DFT results

With r2SCAN+U, we obtain for the point defect Se_i in Ba2FeUO6 (space group #225) (remark: with one O atom pushed out of its site) a binding energy (BE) of one additional Se atom of -4.58 eV and a V(host + one Se atom) − V(host) of 29.8 Å^3.

With r2SCAN, we obtain for the point defect Se_i in Ti8GaC4 (space group #87) a binding energy (BE) of one additional Se atom of 0.16 eV, a V(host + one Se atom) − V(host) of 22.7 Å^3 and a ΔM_tot of the cell on adding one Se atom of 0.00 μB.

Calculations on the point defect Se_i in Ti4TaN4 (space group #87) with r2SCAN yield a binding energy (BE) of one additional Se atom of -2.56 eV, a V(host + one Se atom) − V(host) of 15.2 Å^3 and a ΔM_tot of the cell on adding one Se atom of 0.00 μB.

With r2SCAN+rVV10, we obtain for the point defect Se_i in Cs2Sr3Cl8 (space group #12) a binding energy (BE) of one additional Se atom of -1.45 eV, a V(host + one Se atom) − V(host) of 8.3 Å^3 and a ΔM_tot of the cell on adding one Se atom of 0.00 μB.

Calculations on the point defect Se_i in Ti4Ni2P3 (space group #38) with r2SCAN yield a binding energy (BE) of one additional Se atom of -2.92 eV, a V(host + one Se atom) − V(host) of 24.2 Å^3 and a ΔM_tot of the cell on adding one Se atom of 0.00 μB.